First-principles data

| Crystal | Space group | Theory | Remark | Net magnetic moment [μB per atom] |
|---|---|---|---|---|
| sodium lithium sulfide (NaLiS) | Pnma | r²SCAN+rVV10 | - | 0.0 |
| Ti3Sb | Fm-3m | PBE | - | 0.1 |
| sodium iridium oxide (Na₅Ir₃O₁₂) | P6̄ | r²SCAN | the magnetic order is undecided | 0.1 |
| Cr₂GeO₅ | C2/c | r²SCAN+U | - | 0.0 |
| Mn2NbVO6 | R3 | r²SCAN | - | 0.0 |
| barium rhodium antimonide (Ba₂RhSb₂) | Ibam | r²SCAN+rVV10 | - | 0.0 |
| lanthanum tungsten nitride (La₃W₂N₆) | I4/mmm | r²SCAN | - | 0.0 |
| cesium rubidium telluride (Cs₃RbTe) | Pm3̄m | PBE | - | 0.0 |
| Ra4Ba4PbGe3 | Pm | r²SCAN+rVV10 | - | 0.0 |
| NbReOs2 | P4/mmm | r²SCAN | - | 0.0 |
| Ni2SiAs | P21/m | PBE | - | 0.0 |
| Li₄CoCl₆F | F4̄3m | r²SCAN | - | 0.0 |
| potassium rhodium phosphide (KRh₂P₂) | I4/mmm | HSEsol | - | 0.0 |
| intermetallic La₃HfBi₅ | P6₃/mcm | r²SCAN | - | 0.0 |
| TaMoO4 | P21/c | r²SCAN+U | - | 0.0 |
| cadmium hexafluorozirconate | Fm3̄m | r²SCAN+U | - | 0.0 |
| calcium iron oxide (Ca₇Fe₂O₁₀) | R3̄m | r²SCAN+U+rVV10 | - | 0.0 |
| Eu₃AsCl₃ | Pm3̄m | r²SCAN+rVV10 | - | 3.0 |
| strontium calcium cobalt oxide (SrCaCo₂O₅) | P1 | r²SCAN+U | - | 0.1 |
| indium(I) iodide | Cmcm | optB86b-vdW | - | 0.0 |
| Ru2NbSn | Fm-3m | PBE | - | 0.1 |
| yttrium niobium silicide (YNb₂Si₂) | I4/mmm | r²SCAN | - | 0.0 |
| KNO | P2₁/c | r²SCANh | - | 0.0 |
| AgCu(SeO₃)₂ | P2₁/m | r²SCAN | - | 0.0 |
| KCoTaCl7 | P42/mmc | r²SCAN+rVV10 | the magnetic order is undecided | 0.4 |
| CsRbAu2 | Amm2 | PBE | - | 0.0 |
| calcium uranium fluoride (CaUF₆) | P4₂/m | r²SCAN+U | the magnetic order is undecided | 0.0 |
| NaCl-type dysprosium monoselenide | - | PBE | 4f moments left out | 0.0 |
| tantalum vanadium boride (TaVB₂) | Amm2 | r²SCAN | - | 0.0 |
| Hf2RhIrBi2 | P-4m2 | r²SCAN+rVV10 | - | 0.0 |
| lithium vanadium tungsten chloride (LiVWCl₆) | P312 | r²SCAN+U | - | 0.0 |
| alpha-magnesium sulfate | - | r²SCAN+rVV10 | - | 0.0 |